Calculated properties

| compound | symmetry | functional | remark | BaTe–MgTe mixing energy (Fm3̄m endmembers as reference) [meV per atom] |
|---|---|---|---|---|
| Ba₃MgTe₄ | #221 | DFT (PBEsol) | doubtful: the cell and its end members may not have kept one structure | 145.2 |
| BaMgTe2 | P4/mmm | WC | doubtful: it includes the strain energy of another functional's geometry | 230.2 |